Crystal  Symmetry  System  Functional  Remark  Result
(112̄0)-oriented InNi₂Co₂Sb surface  P6̄m2, No. 187  4.2 Å thin film  HSE06 hybrid DFT  not the ground state  D(E) averaged from about 0.2 eV below to about 0.2 eV above EF 0.244 states/eV per atom; spin polarization P close to the Fermi level 35.84 %; largest on-site spin moment 2.139 μ_B
(112̄0)-oriented Al₂Ga₃Y surface  P3̄m1, No. 164  6.8 Å thin film  vdW-DF-C09  doubtful  D(E) averaged from about 0.2 eV below to about 0.2 eV above EF 0.444 states/eV per atom
(001)-oriented CuZrGe surface  Pnma, No. 62  14.6 Å thin film  r2SCAN meta-GGA  -  D(E) averaged from about 0.2 eV below to about 0.2 eV above EF 0.560 states/eV per atom
Sc₄AsS₃  I4/mmm, No. 139  -  GGA-PBEsol  -  D(E) averaged from about 0.2 eV below to about 0.2 eV above EF 0.463 states/eV per atom; GH 59.42 GPa; modulus of elasticity (Hill average) 149.9 GPa; stiffness matrix element C11 248.5 GPa; stiffness matrix element C12 33.32 GPa; stiffness matrix element C13 31.60 GPa
AgIn3  P-6m2  (11-20) surface, 8.1 Å film  HSE06 hybrid DFT  -  D(E) averaged from about 0.2 eV below to about 0.2 eV above EF 0.395 states/eV per atom
Al₂PtCa  R3m, No. 160  -  LDA+SOC  -  D(E) averaged from about 0.2 eV below to about 0.2 eV above EF 0.423 states/eV per atom; average Fermi velocity 6.490 10⁵ m/s
ZnNiYSi₂  I4̄m2, No. 119  -  GGA-PBEsol  -  D(E) averaged from about 0.2 eV below to about 0.2 eV above EF 0.223 states/eV per atom
(0001)-oriented Sn₂Ta surface  P6₂22, No. 180  12.3 Å thin film  GGA-PBEsol  -  D(E) averaged from about 0.2 eV below to about 0.2 eV above EF 0.907 states/eV per atom
AgNbZr₂  P4/mmm, No. 123  -  GGA-PBEsol  -  D(E) averaged from about 0.2 eV below to about 0.2 eV above EF 1.045 states/eV per atom; average Fermi velocity 3.231 10⁵ m/s; GH 33.73 GPa; modulus of elasticity (Hill average) 92.47 GPa; stiffness matrix element C11 154.1 GPa; stiffness matrix element C12 127.4 GPa
Al₃V₂  -  slab model of the (100) surface, parent-cubic {310} orientation, thickness of about 9 Å, with replacement of the outermost aluminum by gallium  GGA-PBEsol  -  D(E) averaged from about 0.2 eV below to about 0.2 eV above EF 0.771 states/eV per atom
(101̄0)-oriented Au₂MgBa surface  R3̄m, No. 166  8.1 Å thin film  GGA-PBEsol  -  D(E) averaged from about 0.2 eV below to about 0.2 eV above EF 0.476 states/eV per atom
GaNi₅Se₂  I4/mmm, No. 139  -  optB86b-vdW  -  D(E) averaged from about 0.2 eV below to about 0.2 eV above EF 0.543 states/eV per atom